First-principles data

CCSD(T)//ωB97X-D3(BJ) gives the gas-phase dipolar dissociation e⁻ + Ag(PH3) → PH3⁺ + Ag⁻ + e⁻ (remark: not checked against measurements) a thermochemical threshold energy at 0 K of 8.72 eV.

B2GP-PLYP-D3(BJ)//ωB97X-D3(BJ) predicts that the gas-phase dissociative electron attachment e⁻ + SiMe2(OEt)2 → SiMe2(OEt) + OEt⁻ (remark: not checked against measurements) has a thermochemical threshold energy at 0 K of 3.55 eV.

B2GP-PLYP-D3(BJ)//ωB97X-D3(BJ) gives the gas-phase dissociative ionization e⁻ + W(tBu)Cl5 → WCl5 + tBu⁺ + 2 e⁻ (remark: not checked against measurements) a thermochemical threshold energy at 0 K of 7.59 eV.

r2SCAN-D4//ωB97X-D3(BJ) predicts that the gas-phase dissociative ionization e⁻ + HfCl2(OEt) → HfCl(OEt)⁺ + Cl + 2 e⁻ (remark: not checked against measurements) has a thermochemical threshold energy at 0 K of 11.94 eV.